compound  space group  system  functional  remark  result  observed
B2 RuAl  Pm-3m  -  GGA-PBEsol  -  near-Fermi-level density of states (DOS, window half-width ≈ 0.2 eV) 0.782 states/eV per atom; ⟨vF⟩ 5.645 10⁵ m/s  -
CrC2  P6/mmm  on the lattice of CrB2  RPBE  -  near-Fermi-level density of states (DOS, window half-width ≈ 0.2 eV) 0.581 states/eV per atom; ⟨vF⟩ 4.494 10⁵ m/s; spin polarization near the Fermi level 30.70 %; maximum atom-resolved spin moment 2.085 μB  -
RuPt2NiSi2  R-3m  -  LAK  -  near-Fermi-level density of states (DOS, window half-width ≈ 0.2 eV) 0.642 states/eV per atom  -
Mn2Fe3PdNi4  P4mm  +1.5% uniaxial strain along [110]  GGA-PBE  -  near-Fermi-level density of states (DOS, window half-width ≈ 0.2 eV) 0.798 states/eV per atom; spin polarization near the Fermi level -53.43 %; maximum atom-resolved spin moment 3.549 μB; strain energy 1.175 meV per atom; σ_uniaxial (tensile > 0) 1.913 GPa  -
Pb2Ti2P3F3  Pmmm  -4.5% biaxial strain in the (001) plane  DFT-LDA  -  near-Fermi-level density of states (DOS, window half-width ≈ 0.2 eV) 0.352 states/eV per atom; strain energy 44.20 meV per atom; avg. in-plane stress (+ = tension) -9.810 GPa  -
Ta2Cu  P4/mmm  -  LDA (VWN)  -  near-Fermi-level density of states (DOS, window half-width ≈ 0.2 eV) 0.646 states/eV per atom; ⟨vF⟩ 4.438 10⁵ m/s  -
Pb2NbSnO6  P4/mmm  -  SCAN  -  near-Fermi-level density of states (DOS, window half-width ≈ 0.2 eV) 0.345 states/eV per atom  -
ScZrRu3Ni3  P-4m2  -0.8% uniaxial strain along [110]  optB88-vdW  -  near-Fermi-level density of states (DOS, window half-width ≈ 0.2 eV) 1.001 states/eV per atom  -
ordered TiTa0.5Nb0.5W2  P2/m  +1.5% uniaxial strain along [100]  SCAN  -  near-Fermi-level density of states (DOS, window half-width ≈ 0.2 eV) 1.044 states/eV per atom  -
AuCu3-type ScIn3  -  -2.4% uniaxial strain along [111]  GGA-PBE  -  near-Fermi-level density of states (DOS, window half-width ≈ 0.2 eV) 0.496 states/eV per atom  -
FePt2Ni5  P4/mmm  +1.5% biaxial strain in the (001) plane  DFT-LDA  -  near-Fermi-level density of states (DOS, window half-width ≈ 0.2 eV) 1.323 states/eV per atom; spin polarization near the Fermi level -55.71 %; maximum atom-resolved spin moment 2.889 μB  -
MnTe  P63/mmc  -  RPBE  doubtful  near-Fermi-level density of states (DOS, window half-width ≈ 0.2 eV) 0.200 states/eV per atom  -
Zr2V3C2N3  I4mm  on the lattice of Zr2Nb3C2N3  DFT-LDA  -  near-Fermi-level density of states (DOS, window half-width ≈ 0.2 eV) 0.819 states/eV per atom; spin polarization near the Fermi level 3.68 %; maximum atom-resolved spin moment 0.200 μB  -
HfSnS2Te2  -  sheet, +1.5% uniaxial strain in its plane, at right angles to a shortest lattice vector  GGA-PBE  -  near-Fermi-level density of states (DOS, window half-width ≈ 0.2 eV) 0.252 states/eV per atom  -
HfVNb2N4  Pmm2  on the lattice of HfTiNb2N4  r2SCAN meta-GGA  -  near-Fermi-level density of states (DOS, window half-width ≈ 0.2 eV) 0.429 states/eV per atom  -
Fe3Ni2  C2/m  -1.5% uniaxial strain along [001]  GGA-PBE  -  near-Fermi-level density of states (DOS, window half-width ≈ 0.2 eV) 1.064 states/eV per atom; spin polarization near the Fermi level -56.96 %; maximum atom-resolved spin moment 2.607 μB; strain energy 2.816 meV per atom; σ_uniaxial (tensile > 0) -5.027 GPa  unstrained Fe0.6Ni0.4 (alloy, Fm-3m): ordered moment 2.44 μB (polycrystal, for Fe, 298 K, disordered, neutron scattering)
PbSiCSn  R3m  at 3 GPa  DFT-LDA  -  near-Fermi-level density of states (DOS, window half-width ≈ 0.2 eV) 0.325 states/eV per atom  -
HfSeTe  P3m1  +3% uniaxial strain along [1-100]  DFT-LDA  -  near-Fermi-level density of states (DOS, window half-width ≈ 0.2 eV) 0.201 states/eV per atom; ⟨vF⟩ 3.857 10⁵ m/s  -
rock-salt ScN  Fm-3m  -  GGA-PBE  -  near-Fermi-level density of states (DOS, window half-width ≈ 0.2 eV) 0.022 states/eV per atom  -
SrZn5  P6/mmm  on the lattice of CaZn5  r2SCAN meta-GGA  -  near-Fermi-level density of states (DOS, window half-width ≈ 0.2 eV) 0.320 states/eV per atom  -
rock-salt YAs  Fm-3m  -  GGA-PBE  -  near-Fermi-level density of states (DOS, window half-width ≈ 0.2 eV) 0.113 states/eV per atom; Voigt–Reuss–Hill shear modulus 52.34 GPa; polycrystalline Young's modulus (Hill) 128.1 GPa; C11 181.3 GPa; C12 25.26 GPa; C44 39.86 GPa  -
Ta2ReRu  Fm-3m  -  vdW-DF-C09  -  near-Fermi-level density of states (DOS, window half-width ≈ 0.2 eV) 0.655 states/eV per atom; ⟨vF⟩ 4.623 10⁵ m/s  -
MoSiC2  P-4m2  +1% biaxial strain in the (001) plane  r2SCAN meta-GGA  -  near-Fermi-level density of states (DOS, window half-width ≈ 0.2 eV) 0.677 states/eV per atom; ⟨vF⟩ 3.847 10⁵ m/s; strain energy 2.124 meV per atom; avg. in-plane stress (+ = tension) 2.909 GPa  -
MnHgS2  P3m1  -  GGA-PBEsol  not the ground state; doubtful  near-Fermi-level density of states (DOS, window half-width ≈ 0.2 eV) 0.044 states/eV per atom; spin polarization near the Fermi level 1.19 %  -